{"formula": "isomerization of the cyclic adsorbate cyclo[CCCH(O)CHCHCH]* to ring-opened CHCHCHCCCHO* on Ru(10-11)", "xc": "harmonic transition-state theory on rev-vdW-DF2", "remark": "this method missed its lab check on barriers", "log10(k_1/s⁻¹), forward step, T = 200 °C": 6.8, "log10(k_1/s⁻¹), forward step, T = 300 °C": 8.0, "log10(k_1/s⁻¹), forward step, T = 400 °C": 8.8, "common logarithm of the rate constant of the back reaction in s⁻¹ at 300 °C": -0.1}